{"compound": "initially bare Cu(110), then modified (added N: 2.8 per nm²)", "system": "recoil ejection of N from the surface, kick along the outward normal to the N atom, which has 4 N-Cu bonds to the surface and lies 0.02 Å below the highest atom, 0.72 nm² cell at 0 K, one trajectory after a recoil of 5.247 eV", "method": "r²SCAN molecular dynamics", "pull-back force on N at 6.47 fs [eV/Å]": 2.17, "pull-back force on N at 13.75 fs [eV/Å]": 3.08, "pull-back force on N at 21.32 fs [eV/Å]": 3.10, "pull-back force on N at 34.54 fs [eV/Å]": 0.97, "pull-back force on N at 51.32 fs [eV/Å]": 0.56, "pull-back force on N at 76.58 fs [eV/Å]": 0.28}